Compound; Space group; Functional; Remark; Configurational energy (P-62m ordering taken as zero) [meV per atom]
PbBa2Br3I3; P-6; hybrid DFT (HSE06); -; -3.864
MoNbC2; P-6m2; HSEsol; doubtful: it includes the strain energy of another functional's geometry; -17.23